Computed values

Task: estimate the HSE06 result for C interstitial near the nitrided SiO2/4H-SiC interface on the polar faces (0.6 Å into the amorphous SiO2 from interface 2, the C face, (000-1), of 4H-SiC against nitrided SiO2, bonded to 2 C at charge +2, bonded to 1 C + 3 Si at charge -2) (remark: one site in one model; includes a wider rearrangement of the stack; its rebonding leaves an atom further out short of a bond; the defect moves or rebonds away from this site; not converged with the cell's size; this method missed its lab check).
Answer: Fermi level above the 4H-SiC VBM at which charge states +1 and 0 have equal formation energy 1.36 eV, +1/0 transition level below the CBM of 4H-SiC 1.77 eV, defect level (+1/0) above EV of a-SiO2 3.64 eV and trap depth below the conduction band of amorphous SiO2, +1/0 transition 3.83 eV